First-principles data

[HSE06 at r²SCAN's lattice] low quartz (SiO2), nitrogen replacing oxygen neighboring zirconium replacing silicon, charge +2, C1 symmetry, local vibrational mode: the only one, mainly a stretch of O-N (remark: its lab check passed, but had no case like this; may lie within the host's longitudinal optical band): mode frequency (harmonic) = 1386 cm-1
[PBEsol at r²SCAN's lattice] Si, carbon interstitial neighboring the nitrogen interstitial, charge 0, Cs symmetry, local vibrational mode: the 2nd highest of 6, shared by the defect's N and C: vibrational wavenumber in the harmonic approximation using a cell with 64 sites and a single k point = 994 cm-1